{"formula": "Rh2AuGe", "sg": "No. 123", "xc": "PET-OMat-S (machine-learned potential)", "elastic constant C11 [GPa]": 300.7, "elastic constant C12 [GPa]": 76.61, "elastic constant C13 [GPa]": 163.7, "elastic constant C33 [GPa]": 218.5, "elastic constant C44 [GPa]": 79.55}
{"formula": "Rb2AuH", "sg": "R-3m", "xc": "PET-MAD-S 1.6 (machine-learned potential)", "elastic constant C44 [GPa]": 11.05, "polycrystalline Poisson's ratio ν (Hill average)": 0.227, "vL (polycrystal) [km/s]": 2.191, "S-wave velocity of the polycrystalline material [km/s]": 1.303, "Debye temperature ΘD from the average sound velocity [K]": 133.2}
{"formula": "ScMnCuPt", "sg": "No. 216", "xc": "DFT-LDA", "magnetic moment [Bohr magnetons per atom]": 0.98}
{"formula": "IrAsTe", "sg": "Pmn21", "case": "+2% biaxial strain in the (100) plane", "xc": "rSCAN", "strain energy [meV/atom]": 13.70, "mean in-plane stress (negative in compression) [GPa]": 5.054}